MoSi<sub>2</sub>, (3 2 -1) face, C11b structure, unreconstructed, vicinal to (110), third lowest-energy edge termination in PBEsol at midway chemical potentials, whose least coordinated atom is Mo with 5 neighbours, with 1 fewer Si atom per period than the crystal and its terraces would have; PBEsol (remark: not checked against measurements); WF 3.9 eV
single Ru atom adsorbed on Cu(110); transition-state theory on r2SCAN+rVV10 (remark: this method missed its lab check on barriers; the adatom is metastable, as it's lower once it enters or rearranges the surface); jump rate per path along the easiest diffusion direction at 25 °C 11000 s⁻¹; jump rate per path along the easiest diffusion direction at 100 °C 540000 s⁻¹; jump rate per path along the easiest diffusion direction at 250 °C 4.4e+07 s⁻¹; jump rate per path along the easiest diffusion direction at 400 °C 5.1e+08 s⁻¹
diamond cubic Si (space group Fd-3m), Ga on Si's site next to In on Si's site, charge -1, spin 1/2, about C3v symmetry, nucleus: Si with 4 Si at 2.35 to 2.36 Å, 5.78 Å from the atom with the most spin, mean of 3 alike; r2SCAN on HSE06 geometries (remark: the isotropic part lacks core polarization); ²⁹Si isotropic hyperfine coupling constant -13.5 MHz; b(²⁹Si) (A∥ = a + 2b) -1.93 MHz
bilayer van der Waals heterostructure of SnSe<sub>2</sub> on HfSe<sub>2</sub> with parallel AbC BcA stacking, stacking sequence read from the bottom up, capital letters denote anions, lattice-matched by strain; HSE06-D3(BJ) on r2SCAN+rVV10 geometries (remark: not checked against measurements); electrostatic potential step Δφ across the slab (vacuum above minus below) -69.0 mV
an isolated pair of neutral Ar and Pt atoms, lowest electronic state found, relative to the separate atoms; scalar-relativistic ωB97M-V (remark: not checked against measurements; lacks spin-orbit coupling, which matters here); interaction energy at a separation of 2.8 Å 0.030 eV
the gas-phase insertion Ga(CH3)3 + SiF2 → Ga(SiF2CH3)(CH3)2; ωB97X-D3(BJ); Hirshfeld charge at the Ga center of the product 0.43 e; Hirshfeld charge at the Si center of the product 0.36 e
gaseous Zn(OH)(hfac), name: (hexafluoroacetylacetonato)(hydroxo)zinc; ωB97M-V//ωB97X-D3(BJ); positive-ion energy change on relaxing from the neutral's geometry -0.43 eV; energy of the relaxed anion relative to the anion at the neutral geometry -0.45 eV
c-BAs, Sb<sub>B</sub>, in the q = +2 charge state; PBEsol (remark: from a small supercell, whose images affect the defect strongly); onsite force constant Φ<sub>ii</sub> of the antimony atom along any direction 18.8 eV/Å²
wurtzite GaN (space group P63mc), Sb on Ga's site, net spin 1 μB at charge +1 and 0 μB at charge 0; HSE06 + one-dimensional multiphonon theory (remark: one vibration describes it poorly; near or past the s-wave limit, so it only shows fast capture; such values missed their lab check badly, and real capture can be far faster); σ<sub>n</sub>(T = 300 K) for direct multiphonon capture of an electron at a defect of charge +1 1.8e-12 cm²; σ<sub>n</sub>(T = 150 K) for direct multiphonon capture of an electron at a defect of charge +1 3.5e-12 cm²; σ<sub>n</sub>(T = 450 K) for direct multiphonon capture of an electron at a defect of charge +1 1.3e-12 cm²; electron capture coefficient C<sub>n</sub> at 300 K by direct multiphonon capture, initial charge state +1 4.8e-05 cm³/s; thermal activation energy of σ<sub>n</sub> near 300 K, electron capture at q = +1 -0.02 eV
SiH<sub>2</sub>F(ads) on PtSi(011) (b < a < c setting) with outermost Si layer; RPBE//rev-vdW-DF2 (remark: the same calculation in rev-vdW-DF2 missed its lab check); ΔE<sub>form</sub> with HF, SiH<sub>4</sub> and H<sub>2</sub> gases as the energy reference -1.54 eV
orthorhombic MoN (space group Pnma), W<sub>i</sub>; PBEsol on r2SCAN geometries (remark: not checked against measurements; the perfect host can distort, which makes this less sure; it pushes an atom of Mo off its site); E<sub>sol</sub>(W) vs. bulk W 8.85 eV
wurtzite GaN doped with 8.33% In on the cation sites, zero pressure, one Ga<sub>44</sub>In<sub>4</sub>N<sub>48</sub> SQS, single-domain state; r2SCAN (remark: not checked against measurements); piezoelectric tensor element e33 0.78 C/m2; piezoelectric tensor element e31 -0.43 C/m2; piezoelectric tensor element e15 -0.30 C/m2; e<sub>31</sub>,eff of a substrate-clamped thin film -0.62 C/m2
oxygen vacancy in Pt(111)/a-HfO<sub>2</sub>/Pt(111) stack, in a-HfO<sub>2</sub>, 5.2 Å from the outermost atomic plane of the electrode at interface 2, coordinated by 4 Hf, 9.9×10¹³ cm⁻²; r2SCAN (remark: one site in one model; a lone defect's would differ; not checked against measurements); E<sub>f</sub> at the electrode's E<sub>F</sub> (O<sub>2</sub> molecule reference) 1.82 eV; O scavenging energy with the electrode interior taking up this site's O interstitially (negative = energy gain) 2.84 eV; ΔE(O: this site → nearer interface), negative if favorable 0.27 eV
hydroxylated α-quartz SiO<sub>2</sub>(0001) (9.7 geminal silanols/nm²), etch step (*O)2SiF2 + NH3(g) → (*O)SiF2(NH2) + *OH (NH3 breaking the Si-O back bond), 1.44 nm² slab model; HSE06-D3(BJ)//r2SCAN+rVV10; calculated electronic band gap of the thin slab prior to the step, with surface states included 7.41 eV; HOMO level of the slab before the etch step (E<sub>vac</sub> = 0) -9.11 eV; lowest unoccupied level of the slab relative to the vacuum level before reaction -1.70 eV; calculated electronic gap of the thin slab model at the TS geometry, counting surface states 6.69 eV; calculated E<sub>g</sub> of the thin slab with adsorbed products, surface states included 7.47 eV
AlN(10-10), with one F on each top Al and one H on each top N, band of the bend of NH bonded to three Al (12 modes per cell), 0.9 nm² cell; r2SCAN+rVV10; min. harmonic freq. in the band 920 cm^-1; harmonic wave number of the uppermost mode in the band 1013 cm^-1; band position in the harmonic approximation with the electric vector perpendicular to the surface 947 cm^-1; harmonic frequency ω as probed by a surface-parallel IR field 938 cm^-1
gas-phase dissociative electron attachment e⁻ + AuMe(PF3) → AuMe + PF3⁻; B2GP-PLYP-D3(BJ)//ωB97X-D3(BJ) (remark: not checked against measurements); 0 K thermochemical limit for the reaction 1.84 eV
cubic rocksalt (B1) GaN with zinc and niobium substituting 25% and 12.5% of the cations, respectively, cell and ions relaxed to zero stress, single Ga<sub>30</sub>Zn<sub>12</sub>Nb<sub>6</sub>N<sub>48</sub> SQS cell; PBEsol (remark: the same calculation in r2SCAN+rVV10 missed its lab check); energy relative to the wurtzite phase 559.7 meV per formula unit
slab model of the orthorhombic Pca21 HfO<sub>2</sub> (011) surface (free-standing, 8 cation layers), c as the polar axis, biaxial strain of +3%, no adsorbates, positive and negative faces defined by the unrelaxed slab's polarization; r2SCAN+rVV10 (remark: not checked against measurements; the film left that phase as it relaxed, and what it became depends on the search); ⟨q<sub>Bader</sub>⟩ of cations in cation layer 1 (numbered from the surface that P points to) 2.61 e; ⟨q<sub>Bader</sub>⟩ of cations in cation layer 2 (numbered from the surface that P points to) 2.63 e; ⟨q<sub>Bader</sub>⟩ of cations in cation layer 3 (numbered from the surface that P points to) 2.64 e; ⟨q<sub>Bader</sub>⟩ of cations in cation layer 4 (numbered from the surface that P points to) 2.65 e; ⟨q<sub>Bader</sub>⟩ of cations in cation layer 5 (numbered from the surface that P points to) 2.65 e; ⟨q<sub>Bader</sub>⟩ of cations in cation layer 6 (numbered from the surface that P points to) 2.64 e
gaseous CF3CH(O)CF3; ωB97M-V//ωB97X-D3(BJ) (remark: not checked against measurements); adiabatic IP (cation undergoes rearrangement) 8.10 eV
amorphous oxide with a metal composition of In:Ga:Zn = 2:2:1, Zn atom (bonded to 3 O; 2.95 Å from the defect) at interstitial H (charge -1; as a hydroxyl; nearest metals Ga at 2.4 Å, Zn at 2.4 Å, Ga at 2.6 Å, In at 2.8 Å and Zn at 2.9 Å); HSE06 on r2SCAN geometries (remark: such values missed their lab check; a learned potential made the glass; it may ionize in a larger cell; metals trap two of the electrons, and in HSE06 such forms are almost never as stable as charge +1); QCC C_Q for Zn-67 47.5 MHz
F_O in amorphous In-Ga-Zn-O (In:Ga:Zn = 10:1:1), O site originally coordinated by three In at 2.01, 2.12 and 2.14 Å, Fermi level at the CBM, relative to ½F<sub>2</sub> and ½O<sub>2</sub>; r2SCAN (remark: a learned potential made the glass; not checked against measurements; one site in one model); E<sub>form</sub>, charge state +1 -1.64 eV
adsorbate-free Ir (111) facet, surface Ir atom (bonded to 9 Ir, and to O of the adsorbate; 0.1 Å above the adsorbate-free surface's top heavy atom) beside intact adsorbed EtOH, at a coverage of 0.98/nm²; r2SCAN+rVV10; smallest bonded Ir–Ir distance 2.70 Å; longest Ir-Ir bond distance 2.74 Å; substrate–adsorbate bond distance d(Ir–O) 2.24 Å
gas-phase dissociative ionization e⁻ + MoCp(OH)2 → MoCp(OH)⁺ + OH + 2 e⁻; ωB97M-V//ωB97X-D3(BJ) (remark: not checked against measurements; a ground state's spin is unsure); 0 K thermochemical limit for the reaction 9.95 eV
the aqueous cleavage of the Si-H bond of Si(SiH3)3-H (a cluster model of silicon) by water (helped by F⁻), 3 further explicit waters, etchant at 1 mol/L, associative path; ωB97M-V/C-PCM//B3LYP-D4 (remark: this method missed its lab check); Gibbs free energy barrier at 25 °C (largest rise from the reactants or any preceding minimum) 126.3 kJ/mol; log10 of the pseudo-first-order Eyring rate constant per bond in s⁻¹ at 25 °C and 1 mol/L etchant -9.3